Calculated properties

When SiGe (I-4m2) is calculated with HSE06 hybrid DFT, the calculated band gap Eg is 1.10 eV. Measurements on Si0.5Ge0.5 (alloy, amorphous) find an optical gap of 1.43 eV (film, hydrogenated a-Si,Ge:H, about 50 at.% Ge, magnetron sputtered, Tauc plot).
When 3R-MoSSe (-2% uniaxial strain along [11-20]) is calculated with rev-vdW-DF2 (remark: doubtful), the average electron effective mass is 0.61 mₑ.